Computed values

GGA-PBEsol predicts that Ba1 Mg4 Sr1 (space group Imm2) has a density of states within about 0.2 eV of the Fermi level of 0.903 states/eV per atom, a shear modulus (Hill average) of 9.57 GPa, a Young's modulus (Hill average) of 25.16 GPa, a Drude plasma energy (mean over directions) of 3.238 eV, a resistivity times mean free path, ρλ (mean over directions) of 21.50 10⁻¹⁶ Ω m² and a Poisson's ratio (Hill average) of 0.315.